Computed values

## ordered NiZr$_{0.5}$Ti$_{0.5}$O$_3$ in R3
GGA-PBEsol results
calculated band gap E$_g$: 0.94 eV

## Hg$_2$Zn$_4$S$_3$Se$_3$ in P3m1, +2% uniaxial strain along [0001]
GGA-PBEsol results
remark: without LO-TO splitting
highest Γ-point phonon frequency: 320 1/cm

## Y$_2$PtCu in Amm2
DFT-LDA results
remark: doubtful: it includes the strain energy of another functional's geometry
E$_f$: -0.76 eV/atom

## LuBS$_3$ in C2/m
GGA-PBEsol results
orientationally averaged effective hole mass (harmonic average): 0.671 m_0
G$_H$: 45.00 GPa
VRH-averaged elastic modulus E: 114.5 GPa
Poisson's ratio (Voigt–Reuss–Hill average): 0.272
aggregate compressional wave velocity V$_P$: 5.096 km/s

## Ca$_6$TiS$_8$ in Fm$\bar{3}$m
PET-OMat-S (machine-learned potential) results
mean atomic volume: 24.0 Å³/atom

## Sc$_2$MnFeAu$_8$ in I4/mmm
HSEsol results
N(E) within ~0.4 eV of E$_F$: 0.288 states/eV per atom
spin polarization ratio near the Fermi energy: 2.42 %
highest spin moment of any atom: 4.489 μ_B

## ZnCuTeF in P4/nmm
HSE results
calculated band gap E$_g$: 0.00 eV

## In7P4Sb3 in R3m
r²SCAN results
lowest zone-center optical phonon frequency (negative if imaginary): 23.38 1/cm
average κ$_L$ at 300 K: 9.760 W/(m K)
300 K lattice thermal conductivity (LTC) transverse to the c axis: 11.06 W/(m K)
lattice thermal conductivity parallel to c (300 K): 7.160 W/(m K)
average κ$_L$ at 300 K (isotopically pure): 9.798 W/(m K)

## Cu$_2$CdSiSeTe$_3$ in Cm
GGA-PBEsol results
remark: doubtful: the gap is so narrow that the bands may be inverted
orientationally averaged effective hole mass (harmonic average): 0.129 m_0

## BiSeCl in P6$_3$mc
optB86b-vdW results
calculated minimum direct band gap: 1.281 eV

## Hf$_2$RuNi in P4/mmm
RPA@r2SCAN results
remark: doubtful: it includes the strain energy of another functional's geometry
E$_f$: -0.56 eV/atom

## HgIn$_4$Sb$_4$S in R3m, +1% uniaxial strain along [1-100]
r²SCAN results
E(ε) − E(0): 0.465 meV per atom
applied uniaxial stress (σ > 0 for tension): 0.457 GPa